First-principles data

phonons alone in r2SCAN, at 300 K run on Sc5Se6 in C2/m finished: electron λ_mfp (300 K, r2SCAN) = 4.9 nm